According to WC, La3NbO7 (Cmcm, #63) (uniaxial strain ε = +1.6% along [010]) has a calculated minimum direct band gap of 3.168 eV.

According to DFT-PBEsol, ordered Si1.5Ge0.5C3 (Cm, #8) (uniaxial strain ε = -2.4% along [100]) has a calculated minimum direct band gap of 0.977 eV.